Ca₂Pt₂Ge (space group C2/c, no. 15), crystal structure from r²SCAN, cell edges b, c, a in order of increasing length by LAK => mean Fermi velocity 5.30 ×10⁵ m/s
β-Si3N4(0001) with 6.0 NH2 and 6.0 NH per nm², band of the symmetric N-H stretch of weakly hydrogen-bonded NH2 bonded to Si (5 modes per cell) at the reacting site before the step N-H* + Hf(NMe2)4 → N-Hf(NMe2)3* + HNMe2, 1.5 nm² cell by DFT-PBEsol => mean length of the stretching bonds 1.023 Å
bare Mo(110), reaction [C6H5N]H* + SiH2(NEt2)2 → [C6H5N]SiH2(NEt2)* + HNEt2 (SiH2(NEt2)2 = bis(diethylamino)silane) at a full inhibitor layer of aniline (bound by aniline → C6H6N* + ½ H2; 2.6 per nm²), 1.54 nm² cell by r2SCAN+rVV10 (remark: not checked against measurements; an unconfirmed saddle) => transition-state energy (relative to the separated reactants) 0.89 eV, activation barrier (from the adsorbed state) 1.68 eV
NiSi (space group Pnma, no. 62), unsupported (010) film with a thickness of 1.84 nm, made, 11-atomic-layer-thick film by DFT (r2SCAN) (remark: this method missed its lab check on elements' work functions) => work function 4.86 eV
gas-phase reaction Ru(CO)5 → Ru(CO)4 + CO by a collision-limit estimate on ωB97M(2)//PBE0-D3(BJ) with Lindemann falloff (remark: not checked against measurements) => log10 of an upper bound on the rate constant in s⁻¹ (300 °C, in 100 Pa of N2) 4.5
reduced-density amorphous InGaZnO₄ (ρ = 5.24 g cm⁻³), Ga atom (neighbours O at 1.83, 1.84, 2.00, 2.02 and 2.04 Å; nearest metal Ga at 2.80 Å), quenched structure 3, no defects by LAK ΔSCF on r2SCAN geometries (remark: not checked against measurements; a learned potential made the glass) => core-level Ga 2p binding-energy shift (relative to its element's mean in the defect-free film) 0.27 eV
tetragonal (P42/nmc) Hf₀.₅Zr₀.₅O₂ doped with 18.8 at.% Ge (cation basis), 0 GPa, Hf₁₃Zr₁₃Ge₆O₆₄ quasirandom supercell, single configuration by DFT-PBEsol (remark: not checked against measurements; the tetragonal cell is distorted, and is tetragonal only on average) => computed band gap (counting any defect levels) 3.5 eV
polar orthorhombic (Pca21) HfO2 with Si on 6.25% of the cation sites, (111) film at +2% biaxial strain, one quasi-random Hf30Si2O64 cell, lowest unconstrained path found for polarization reversal in 32 formula units by HSE06 on r2SCAN+rVV10 geometries (remark: not checked against measurements; the polar phase is strongly distorted; the path passes a structure below both polar states) => switching barrier 4.1 meV per formula unit
N in place of one Al atom in the top plane of the Al-terminated Al3Ti(110) surface, N relaxes off the site by RPBE on rescaled rev-vdW-DF2 geometries (remark: the same calculation in rev-vdW-DF2 missed its lab check on pure metals) => substitution energy (N taken from gaseous NH3 minus 3/2 H2, Al returned to solid Al) 1.62 eV, segregation energy (from the like site 5.4 Å deep, negative if this site is favored) -0.24 eV
H-terminated Si₀.₅Ge₀.₅(100)-(2×1) (one H per dimer atom), tricarbonyl(trimethylenemethane)ruthenium adsorbed, A = 1.22 nm², P = 10 Pa by transition-state theory on ωB97M-V//r2SCAN+rVV10 (remark: not checked against measurements; one random arrangement of the alloy) => log10 of the equilibrium fractional coverage by the intact molecule, ignoring reactions (250 °C) -8.7
amorphous In-Ga-Zn oxide (In:Ga:Zn = 1:2:1), O atom (bonded to 2 Ga and 1 Zn; 3.17 Å from the defect) at interstitial H (charge -1; as a hydroxyl; nearest metals Ga at 2.5 Å, Ga at 2.6 Å, Ga at 2.6 Å, In at 2.7 Å and Ga at 3.4 Å) by LAK on r2SCAN geometries (remark: such values missed their lab check; a learned potential made the glass; metals trap two of the electrons, and in HSE06 such forms are almost never as stable as charge +1; includes a lasting rearrangement of the glass) => quadrupole coupling C_Q of ¹⁷O 3.94 MHz
quartz-type GeO₂, defect pair of a germanium monovacancy and hydrogen at an interstitial site, lowest-energy configuration for each charge state by DFT (r2SCAN) (remark: the supercell may bias an open shell's anisotropy; not checked against measurements) => lowest principal value of the elastic dipole (positive if it expands the crystal) (charge 0) -9.7 eV, middle principal value of the elastic dipole (positive if it expands the crystal) (charge 0) -2.5 eV, highest principal value of the elastic dipole (positive if it expands the crystal) (charge 0) 5.4 eV